crystal; case; theory; remark; oxygen K-edge absorption peak energy (5th of 7 peaks) [eV]; oxygen K-edge absorption peak energy (6th of 7 peaks) [eV]; oxygen K-edge absorption peak energy (7th of 7 peaks) [eV]
amorphous indium-gallium oxide (1:2 In:Ga); "O atom (neighbours Ga at 1.75 Å (which has 3 O), In at 2.15 Å (5 O), In at 2.26 Å (7 O); 2.79 Å from the defect) at an O vacancy (charge +2; the missing O was bonded to 2 Ga; nearest metals Ga at 2.2 Å, Ga at 2.7 Å, Ga at 2.9 Å, In at 3.4 Å and In at 3.5 Å), 1 eV broadening applied, energy calibrant: measured ZnO peak"; LAK with a full core hole on r2SCAN geometries; "such values missed their lab check; a learned potential made the glass"; 540.2; 543.5; 546.5